Task: estimate the MACE-MPA-0 (machine-learned potential) result for the (10-10) surface of trigonal CdMnTe$_2$ (P-3m1, #164) (3.7 Å thick layer) (remark: not the ground state).
Answer: surface energy 0.25 J/m²

Q: What does r²SCAN give for the (001) surface of FeB (Pnma) (9.9 Å film) (remark: doubtful: it includes the strain energy of another functional's geometry)?
A: The surface energy is 2.42 J/m².